4H-SiC, substitutional magnesium impurity at the silicon site complexed with a silicon-on-carbon antisite defect, 4H polytype, charge state +4, point group Cs / PBEsol at r2SCAN's lattice (remark: further local modes may be missing) / average Si–C bond length over 3 bonds to the defect Si 1.845 Å